Calculated properties

We ran HSE06 on triclinic AlTlMgSeTe3 (P1) and found that its cell volume per atom is 33 Å^3/atom.
We ran MACE-MPA-0 (machine-learned potential) on tetragonal perovskite potassium niobate and found that its softest optical mode frequency at q = 0 (negative if unstable) is -96.30 cm-1.
When hexagonal NiHf6Sb2 (P-62m) (in the Hf6NiGa2 lattice) is calculated with r²SCAN (remark: without LO-TO splitting), the highest phonon wavenumber at q = 0 (without LO–TO splitting) is 244 cm-1.
When hexagonal Cu2Ca2SiGe (P-6m2) is calculated with PBEsol (remark: without LO-TO splitting), the highest phonon wavenumber at q = 0 (without LO–TO splitting) is 302 cm-1.
When orthorhombic LaCaSi2 (Cmcm) is calculated with PBEsol, the calculated E_gap is 0.0 eV.
When orthorhombic SnZn2CuSr (Imm2) is calculated with r²SCAN, the density is 6.346 g/cm^3, the mean distance to the closest neighbouring atom is 2.682 angstrom, the a-axis lattice constant is 4.342 angstrom, the b-axis lattice constant is 4.365 angstrom, the c-axis length is 11.06 angstrom and the Cu-site bond length averaged over the 5 nearest neighbours is 2.568 angstrom.
We ran r2SCAN+D3(BJ) on orthorhombic Al3Cu2AgZr2Sc (Amm2) and found that its E_f is -0.4 eV/atom.
When AgGaSe2 (P-4m2) (+1.6% uniaxial strain along [110]) is calculated with PBEsol, the strain-induced change in total energy is 0.512 meV per atom and the uniaxial stress (tension positive) is 0.463 GPa.
We ran r2SCAN+D3(BJ)-ATM on tetragonal AuScBa2O4 (P4/mmm) and found that its CBM effective mass is 1.09 m₀.
When monoclinic Sn5Te (C2/m) is calculated with PBEsol (remark: without LO-TO splitting), the highest phonon wavenumber at q = 0 (without LO–TO splitting) is 101 cm-1.
When ScIn2Al (P4/mmm) is calculated with optB88-vdW, the cell volume per atom is 21 Å^3/atom.
When BaSrSbCl (R3m) is calculated with PBEsol (remark: without LO-TO splitting), the highest phonon wavenumber at q = 0 (without LO–TO splitting) is 130 cm-1.